Simulation summary

Crystal, Space group, Theory, "abs. cross section per particle volume (small sphere in water, 400–700 nm) [μm²/μm³]", "abs. cross section per particle volume (small sphere in water, 700–1350 nm) [μm²/μm³]"
cubic CrMo3, Fm-3m, r²SCAN, 8.1, 3.2
Sc2Zn5Al, Amm2, r²SCAN, 17, 4.7
tetragonal InZn2Rh4Ti, P4/mmm, r²SCAN, 10, 4.3
tetragonal AgPd3Y2Ge4, P-4m2, r²SCAN, 23, 6.0